Within r2SCAN, one argon atom introduced into the amorphous Ta$_{36}$Si$_{14}$N$_{50}$ structure (arithmetic mean over the sampled cells, lowest-energy position) (remark: a most stable site has a host atom moved to another place, and a lower one may have been missed; a learned potential made the glass) is found to have a nearest-neighbour distance of Ar of 2.61 Å and a number of host atoms coordinating Ar of 12.